Computed values

Crystal, Symmetry, Functional, Remark, Result
LiMnAsO4, Pnma, r2SCAN+U, -, mean spins with what they induce (Mn) 5 μB
HgFeCl14, C2, r2SCAN+rVV10, -, mean spins with what they induce (Fe) 4 μB
HfTiCu4, Cmmm, r2SCAN, -, mean spins with what they induce (Ti) 1.01 μB
TiCu2, Cmcm, r2SCAN, -, mean spins with what they induce (Ti) 0.68 μB
VSbSe, C2/m, r2SCAN, -, mean spins with what they induce (V) 1.55 μB
AgNi(SO4)2, C2/m, r2SCAN+U, -, mean spins with what they induce (Ag) 1 μB; mean spins with what they induce (Ni) 2 μB
GdCuOTe, P4/nmm, r2SCAN, -, mean spins with what they induce (Gd) 7 μB
MgRuO4, P2/c, r2SCAN, "With all its spins parallel, the crystal lies 55 meV per spin above this order in r2SCAN, which is far more than in the model. So its spins don't follow the model, and none of these values can be relied on", mean spins with what they induce (Ru) 1.71 μB
CsBeCrS3, Cmcm, r2SCAN, -, mean spins with what they induce (Cr) 3 μB
VNiRuGe, I-4m2, r2SCAN, -, mean spins with what they induce (V) 0.95 μB
Gd2ReO5, P4/n, r2SCAN, -, mean spins with what they induce (Gd) 7 μB
CaCrNiP2, I-4m2, r2SCAN, -, mean spins with what they induce (Cr) 1.96 μB